grain-boundary diffusion of Mo along the (20-21)[1-210] symmetric tilt boundary of hcp Ru was studied in r2SCAN meta-GGA (remark: this method missed its lab check), where its Em of the substitutional Mo–Ru vacancy pair along [1-210] equals 1.32 eV and its Em of the substitutional Mo–Ru vacancy pair along [10-1-4] equals 2.59 eV.